Calculated properties

r2SCAN meta-GGA run on Nb5Si3 in Fmmm, Mg substituting for Nb (11-fold site), 1 in 20 finished: cell parameter a = 9.305 Å, lattice parameter b = 9.333 Å, c lattice constant = 11.91 Å, average distance from the impurity site to the 11 nearest atoms = 2.911 Å, change in average atomic volume = 0.427 %